Task: estimate the r²SCAN result for BaSr2OsO6(O2) (P2/m).
Answer: distance to the next valence band 0.13 eV